Computed values

According to r²SCAN+rVV10, atomic F adsorbed on TiN(111), with a full layer of O in the places of the next N, and H on one O in three (coverage 1.08 per nm²) (remark: not checked against measurements; an idealized termination; a bond of the surface opens) has an adsorption energy, negative when adsorption is favourable of -4.32 eV and a ΔE_ads relative to ½ F₂(g) of -3.46 eV.
At the RPBE-D3//r²SCAN+rVV10 level, benzotriazole adsorbed on fluorinated α-Al2O3(0001), with 15.3 bridging F per nm² (coverage 0.73 per nm², intact) (remark: not checked against measurements) shows an adsorption energy, negative when adsorption is favourable of -0.49 eV.
At the vdW-DF2 level, Zr(NEtMe)4 adsorbed on bare CoSi2(111), ending in a Si-Co-Si trilayer (coverage 0.91 per nm², intact) (remark: not checked against measurements) shows an adsorption energy, negative when adsorption is favourable of -1.33 eV.
At the rev-vdW-DF2 level, SiF2 adsorbed on Ni-terminated δ-Ni2Si(100) (axes b < a < c) (remark: this method missed its lab check) shows a surface binding energy of the adsorbate, E_b (negative if bound) of -2.24 eV and an E_f [HF(g)/SiH₄(g)/H₂(g) reference] of -3.34 eV.
According to r²SCAN+rVV10, atomic N adsorbed on 4H-SiC(0001), with one OH on each top Si atom (coverage 1.02 per nm²) (remark: not checked against measurements; an idealized termination; at best metastable, as a reacted form is lower in r2SCAN+rVV10) has an adsorption energy, negative when adsorption is favourable of -0.08 eV and a ΔE_ads relative to ½ N₂(g) of 4.71 eV.
According to HSE06-D3//r²SCAN+rVV10, Zr(MeCp)2Me(OMe) adsorbed on α-cristobalite SiO2(101) with 4.9 single silanols per nm² (coverage 0.61 per nm², intact) (remark: the same calculation in r2SCAN+rVV10 missed its lab check) has an adsorption energy, negative when adsorption is favourable of -1.22 eV.
At the RPBE//rev-vdW-DF2 level, CH₂CCH₂ on the mixed aluminum/iridium-terminated IrAl (110) surface (remark: the same calculation in rev-vdW-DF2 missed its lab check) shows a surface binding energy of the adsorbate, E_b (negative if bound) of -0.81 eV and a reaction energy of formation from gaseous CH₄ and gaseous H₂ of 4.03 eV.
At the r²SCAN+rVV10 level, HCl on GaN(0001) with the top Ga atoms 75% NH₂- and 25% NH₃-covered (coverage 0.95 per nm², intact) (remark: not checked against measurements; the slab has an unscreened polarization field; at best metastable, as a reacted form is lower in r2SCAN+rVV10) shows an adsorption energy, negative when adsorption is favourable of -0.16 eV.
According to rev-vdW-DF2//r²SCAN+rVV10, acetylacetone (enol) adsorbed on hydroxylated hexagonal La2O3(0001), with 10.0 OH per nm² (coverage 0.83 per nm², intact) (remark: not checked against measurements; one of several forms of this termination; the surface is metastable, as it has a lower form; at best metastable, as a reacted form is lower in r2SCAN+rVV10; a bond of the surface opens) has an adsorption energy, negative when adsorption is favourable of -0.87 eV.
According to RPBE//rev-vdW-DF2, CH₃CH(CH₃)CH₃ adsorbed on the Al-terminated θ-CuAl₂(001) surface (remark: the same calculation in rev-vdW-DF2 missed its lab check) has a surface binding energy of the adsorbate, E_b (negative if bound) of 0.15 eV and a reaction energy of formation from gaseous CH₄ and gaseous H₂ of 2.51 eV.
According to RPBE//rev-vdW-DF2, Si₂Cl₆ adsorbed on C49 TiSi₂(021) with Si termination (a < c < b setting) (remark: the same calculation in rev-vdW-DF2 missed its lab check) has a surface binding energy of the adsorbate, E_b (negative if bound) of 0.40 eV and an E_f [HCl(g)/SiH₄(g)/H₂(g) reference] of -3.62 eV.
At the rev-vdW-DF2//r²SCAN+rVV10 level, the MoO₂Cl₂ + clean bixbyite In₂O₃(111) system (coverage 0.56 per nm², intact) (remark: not checked against measurements; at best metastable, as a reacted form is lower in r2SCAN+rVV10) shows an adsorption energy, negative when adsorption is favourable of -1.52 eV.